First-principles data

Formula & Symmetry & Case & Theory & Remark & Result \\
\hline
zinc monoxide & P3m1, No. 156 & negative charge carriers (e⁻) & r²SCAN with spin–orbit coupling & - & Seebeck coefficient (1e+18 cm⁻³ doping, 300 K) -282 μV K⁻¹; Seebeck coefficient (1e+19 cm⁻³ doping, 300 K) -113 μV K⁻¹; Seebeck coefficient (1e+20 cm⁻³ doping, 300 K) -33 μV K⁻¹ \\
CaZnSi & P63/mmc & electrons & r²SCAN with spin–orbit coupling & The undoped crystal's own electrons and holes change the coefficient by 10 μV/K or more up to 10²¹ per cm³ at 300 K, up to 10²¹ at 600 K and up to 10²¹ at 900 K, and the second set's often at heavier doping and lower temperature too. Those values hang on the overlap, and on giving electrons and holes the same relaxation time. r2SCAN can close a real gap. HSE06 gives these bands no gap & Seebeck coefficient (1e+18 cm⁻³ doping, 300 K) -20 μV K⁻¹; Seebeck coefficient (1e+19 cm⁻³ doping, 300 K) -20 μV K⁻¹; Seebeck coefficient (1e+20 cm⁻³ doping, 300 K) -24 μV K⁻¹; Seebeck coefficient (1e+21 cm⁻³ doping, 300 K) -40 μV K⁻¹ \\
K$_{3}$BAs$_{2}$ & C2/c, No. 15 & positive charge carriers (holes) & HSE06 with spin–orbit coupling & - & Seebeck coefficient (1e+18 cm⁻³ doping, 300 K) 504 μV K⁻¹; Seebeck coefficient (1e+19 cm⁻³ doping, 300 K) 309 μV K⁻¹; Seebeck coefficient (1e+20 cm⁻³ doping, 300 K) 139 μV K⁻¹; Seebeck coefficient (1e+21 cm⁻³ doping, 300 K) 58 μV K⁻¹ \\
half-Heusler LiInSn & - & negative charge carriers (e⁻) & HSE06 with spin–orbit coupling & - & Seebeck coefficient (1e+18 cm⁻³ doping, 300 K) -39 μV K⁻¹; Seebeck coefficient (1e+19 cm⁻³ doping, 300 K) -42 μV K⁻¹; Seebeck coefficient (1e+20 cm⁻³ doping, 300 K) -46 μV K⁻¹; Seebeck coefficient (1e+21 cm⁻³ doping, 300 K) -32 μV K⁻¹ \\
SnBS$_{3}$ & P2$_{1}$/c, No. 14 & positive charge carriers (holes) & HSE06 with spin–orbit coupling & - & Seebeck coefficient (1e+18 cm⁻³ doping, 300 K) 654 μV K⁻¹; Seebeck coefficient (1e+19 cm⁻³ doping, 300 K) 455 μV K⁻¹; Seebeck coefficient (1e+20 cm⁻³ doping, 300 K) 261 μV K⁻¹; Seebeck coefficient (1e+21 cm⁻³ doping, 300 K) 90 μV K⁻¹ \\
K$_{3}$Cu$_{3}$P$_{2}$ & R-3m, No. 166 & negative charge carriers (e⁻) & r²SCAN with spin–orbit coupling & - & Seebeck coefficient (1e+18 cm⁻³ doping, 300 K) -516 μV K⁻¹; Seebeck coefficient (1e+19 cm⁻³ doping, 300 K) -320 μV K⁻¹; Seebeck coefficient (1e+20 cm⁻³ doping, 300 K) -144 μV K⁻¹; Seebeck coefficient (1e+21 cm⁻³ doping, 300 K) -48 μV K⁻¹ \\
BaZnPb & P63/mmc & holes & r²SCAN with spin–orbit coupling & The undoped crystal's own electrons and holes change the coefficient by 10 μV/K or more up to 10²⁰ per cm³ at 300 K, up to 10²⁰ at 600 K and up to 10²¹ at 900 K, and the second set's often at heavier doping and lower temperature too. Those values, of which some even have their sign reversed, hang on the overlap, and on giving electrons and holes the same relaxation time. r2SCAN can close a real gap. HSE06 gives these bands no gap & Seebeck coefficient (1e+18 cm⁻³ doping, 300 K) -30 μV K⁻¹; Seebeck coefficient (1e+19 cm⁻³ doping, 300 K) -30 μV K⁻¹; Seebeck coefficient (1e+20 cm⁻³ doping, 300 K) -27 μV K⁻¹; Seebeck coefficient (1e+21 cm⁻³ doping, 300 K) 20 μV K⁻¹ \\
zinc hexafluoroarsenate & P-1, No. 2 & positive charge carriers (holes) & HSE06 with spin–orbit coupling & The holes are so heavy that they may hop rather than move in bands, which the calculation assumes & Seebeck coefficient (1e+18 cm⁻³ doping, 300 K) 804 μV K⁻¹; Seebeck coefficient (1e+19 cm⁻³ doping, 300 K) 606 μV K⁻¹; Seebeck coefficient (1e+20 cm⁻³ doping, 300 K) 407 μV K⁻¹; Seebeck coefficient (1e+21 cm⁻³ doping, 300 K) 209 μV K⁻¹ \\